Task: estimate the r2SCAN result for N on S's site next to a vacancy of S in 2H-WS2 (P63/mmc) (2H polytype, at the measured lattice, charge -1, C1 symmetry, local vibrational mode: the 4th highest of 4, mostly of atoms other than the defect's N, in a phonon gap) (remark: its lab check passed, but had no case like this).
Answer: harmonic wavenumber 201 cm-1

Q: What does rev-vdW-DF2 give for atomic Cl adsorbate on Si-terminated NiSi2(111) with a preadsorbed Si density of 13.0 per nm² (1.15 nm² surface supercell)?
A: The shortest bond from adsorbate Cl to surface Si is 2.10 Å.

Task: estimate the PBEsol on HSE06 geometries result for a Ga–Mg defect pair (Ga_Si–Mg_Si) in α-quartz silicon dioxide (charge 0, spin 1/2, about C1 symmetry, nucleus: Si with 4 O at 1.56 to 1.64 Å, 3.96 Å from the atom with the most spin) (remark: the isotropic part lacks core polarization).
Answer: isotropic ²⁹Si hyperfine coupling a 0.20 MHz and axial ²⁹Si hyperfine coupling b (A∥ = a + 2b) -0.25 MHz

Task: estimate the r2SCAN result for a Ga atom (bonded to 4 O; 3.12 Å from the defect) at an O vacancy holding one H (charge +1; as H on metal; the missing O was bonded to 3 Ga; nearest metals Ga at 1.8 Å, Ga at 2.3 Å, Ga at 3.1 Å, Zn at 3.1 Å and Ga at 3.5 Å) in gallium zinc oxide (amorphous, 5 Ga per 1 Zn) (remark: not checked against measurements; a learned potential made the glass; without the cell's charged background, about 0.2 eV higher per unit of positive charge; with the core hole its sign may differ).
Answer: initial-state Ga 1s binding-energy shift (relative to its element's mean in the defect-free film) 0.46 eV and initial-state Ga 1s binding-energy shift (relative to the same atom without the defect) 0.45 eV

Task: estimate the r2SCAN result for zinc blende Zn0.67Mg0.33O with uncompensated vacancies on 4.17% of the O sites (zero external stress, random alloy modelled by one Zn32Mg16O46 SQS) (remark: not checked against measurements).
Answer: lattice constant a 4.526 Å

Q: What does HSE06 give for F on O's site next to P on Si's site in HfSiO4 (I41/amd) (charge +1, spin 1/2, about Cs symmetry, nucleus: O with 1 Si at 1.64 Å and 2 Hf at 2.13 to 2.28 Å, 2.78 Å from the atom with the most spin, mean of 2 alike) (remark: this charge is never the stable one)?
A: The principal ¹⁷O hyperfine value (smallest in size) is -13.8 MHz, the principal ¹⁷O hyperfine value (middle in size) is -14.0 MHz, the principal ¹⁷O hyperfine value (largest in size) is -38.5 MHz and the core-polarization part of the isotropic ¹⁷O hyperfine coupling is 6.33 MHz.

Q: What does rev-vdW-DF2 give for the band of the skeletal bend at N bonded to two C and Mg (mixed with the Mg-N stretch of N bonded to two C and Mg; rock of CH3 bonded to N; one mode per cell) at the reacting site after the step SiMe3(NMe2) → SiMe3* + NMe2* on MgO(100), clean surface (1.4 nm² supercell) (remark: such values missed their lab check in r2SCAN+rVV10; the product may have lower forms)?
A: The harmonic wavenumber is 482 cm-1.

Task: estimate the r2SCAN result for an N vacancy near the interface of Al2SiO5 on GaN(0001) (6.2 Å into the GaN from interface 2, the N face, (000-1), of GaN against Al2SiO5, at a site bonded to 4 Ga) (remark: one site in one model; the same calculation in HSE06 missed its lab check).
Answer: transition level above valence band of GaN (+1/0) 2.32 eV

Q: What does HSE06 give for a Mg–Y defect pair (Mg_Ti–Y_Ti) in anatase titania (I41/amd) (ground-state structure at each charge state q) (remark: an unsure charge correction; not checked against measurements)?
A: The change in formation energy at a hydrostatic volume change of +1.5% (charge -1, Fermi level at the valence band top) is -407 meV, the change in formation energy at +2% biaxial strain in the (001) plane (charge -1, Fermi level at the valence band top) is -420 meV and the change in formation energy at +1% strain under uniaxial stress along [100] in the most favourable orientation (charge -1, Fermi level at the valence band top) is -77 meV.

Task: estimate the PBE0-D4//rev-vdW-DF2 result for solid Ti2(iPr-amd)2Cl6 (molecular crystal, space group P21/c, Z = 2 in the primitive cell) (remark: the same calculation in rev-vdW-DF2 missed its lab check on differences between like compounds; melting and decomposition are ignored; this method overstates metal-organics' vapor pressures, on average over tenfold).
Answer: log10 of the vapor pressure in Pa (25 °C) 0.2, log10 of the vapor pressure in Pa (75 °C) 2.7, log10 of the vapor pressure in Pa (125 °C) 4.5, log10 of the vapor pressure in Pa (175 °C) 6.0 and sublimation temperature at a vapor pressure of 1 Torr 336 K

Task: estimate the r2SCAN+rVV10//rev-vdW-DF2 result for H transfer from adsorbed H2O to adsorbed acac, giving Hacac* + OH*, on Ir(100) (Hacac: acetylacetone (enol), acac: acetylacetonate) (remark: not checked against measurements).
Answer: reaction energy (each species adsorbed separately) -0.39 eV

Task: estimate the r2SCAN on HSE06 geometries result for a Zr-site vacancy (V_Zr) in zircon (ZrSiO4) (charge -1, spin 1/2, about C1 symmetry, nucleus: O with 1 Si at 1.63 Å and 2 Zr at 2.13 to 2.34 Å, 2.76 Å from the atom with the most spin) (remark: this charge is never the stable one; the state is in doubt).
Answer: net spin on the atom (in its Voronoi cell) 0.039 electrons

Q: What does r2SCAN give for a Sr–Ti defect pair (Sr_Hf–Ti_Hf) in monoclinic hafnia (charge -2, atom: O with 1 Ti at 1.77 Å, 1 Hf at 2.12 Å and 1 Sr at 2.36 Å, 1.8 Å from the defect)?
A: The Bader charge of O (ground state) is -1.18 e and the change in the Bader charge of O (from the perfect crystal) is 0.11 e.

Task: estimate the r2SCAN+rVV10//rev-vdW-DF2 result for Al(CH3)2Cl(a) → Al(CH3)2(a) + Cl(a) on the Rh(100) facet (remark: this method puts whole depositions too far uphill).
Answer: reaction energy (each species adsorbed separately) -0.32 eV

Task: estimate the r2SCAN result for BP (F-43m) with 6.25% of the P atoms replaced by O (2.7×10²¹ cm⁻³) (regular array of uncharged dopant atoms, r2SCAN-optimized cell of the undoped host, site point group 3m) (remark: not checked against measurements).
Answer: mean linear lattice strain if the cell were freed -0.584 %, linear lattice strain per dopant density -2.18 Å³ and calculated change in the band gap from the dopants' lattice strain alone -0.024 eV

Task: estimate the binary-encounter-Bethe (BEB) theory on G0W0 levels//ωB97X-D3(BJ) result for gaseous YHEt2 (name: diethylhydridoyttrium) (remark: not checked against measurements).
Answer: total electron-impact ionization cross section at 70 eV 18.6 Å², total electron-impact ionization cross section at 100 eV 17.7 Å², total electron-impact ionization cross section at 200 eV 13.6 Å², total electron-impact ionization cross section at 500 eV 7.80 Å² and total electron-impact ionization cross section at 1000 eV 4.68 Å²